{"compound": "tetragonal ZrTi2N3", "space_group": "I4/mmm", "system": "neutral titanium vacancy (VTi), 30-atom cell, chemical potentials of the pure elements", "method": "PET-OMAD-S (machine-learned potential)", "E_f [eV]": 3.25}